Simulation summary

Os4Sb4Te3S (P1) | MS-PBEl (remark: doubtful: it includes the strain energy of another functional's geometry) | excess enthalpy over a mechanical mixture of P21/c OsSbTe and P21/c OsSbS 41.47 meV per atom